Computed values

Within MEAM (force field), Co₂Pt₇ [Fmmm, #69] is found to have a frequency of the lowest Γ-point optical mode (negative values denote imaginary frequencies) of 103.3 1/cm.
Within DFT-PBEsol, Fe₅Ir [Cmmm, #65] is found to have a frequency of the lowest Γ-point optical mode (negative values denote imaginary frequencies) of 144.7 1/cm.
HfNiAuAl [P-3m1, #164] was studied in DFT-PBEsol, where its frequency of the lowest Γ-point optical mode (negative values denote imaginary frequencies) equals 89.26 1/cm.
Pb2Sn2SSe3 [P4mm] was studied in PET-OMat-S (machine-learned potential), where its frequency of the lowest Γ-point optical mode (negative values denote imaginary frequencies) equals -28.46 1/cm.
WCuAl [P3112] was studied in DFT-PBEsol, where its frequency of the lowest Γ-point optical mode (negative values denote imaginary frequencies) equals 40.75 1/cm.
CsAcS₂ [R3m, #160] was studied in PET-MAD-S 1.6 (machine-learned potential), where its frequency of the lowest Γ-point optical mode (negative values denote imaginary frequencies) equals 52.09 1/cm.
Within rigid-ion Morse (force field), ZnSiO₃ [Pnc2, #30] is found to have a frequency of the lowest Γ-point optical mode (negative values denote imaginary frequencies) of -125.2 1/cm.
Within PET-OMat-S (machine-learned potential), Cu4Zn3Al2 [P-3m1] is found to have a frequency of the lowest Γ-point optical mode (negative values denote imaginary frequencies) of 60.11 1/cm.
Within MACE-MPA-0+D3(BJ) (machine-learned potential), Zn2SeTe [Cm] is found to have a frequency of the lowest Γ-point optical mode (negative values denote imaginary frequencies) of 40.36 1/cm.
Within DFT-PBEsol, RbPdF₆ [R-3m, #166] is found to have a frequency of the lowest Γ-point optical mode (negative values denote imaginary frequencies) of -29.45 1/cm.
RuNi2Cu2 [R-3m] was studied in DFT-PBEsol, where its frequency of the lowest Γ-point optical mode (negative values denote imaginary frequencies) equals 79.73 1/cm.
Within EAM (force field), Ni₃Cu₇ [C2/m, #12] is found to have a frequency of the lowest Γ-point optical mode (negative values denote imaginary frequencies) of 95.65 1/cm.